- clean (100) facet of the cubic polymorph of TaN (distorted structure), surface Ta atom (bonded to 5 N, and to O of the adsorbate; 0.7 Å below the adsorbate-free surface's top heavy atom; one of 2 alike) beside intact adsorbed acetylacetone (enol), coverage 0.65 × 10¹⁴ cm⁻²: PBEsol ΔSCF on r2SCAN+rVV10 geometries (remark: its lab check passed, but had no case like this; the thin slab distorts; the surface is metastable, as it has a lower form; the slab is probably too thin, so it may be 0.4 eV off; at best metastable, as a reacted form is lower) Ta 4f7/2 CLS relative to the substrate component 0.04 eV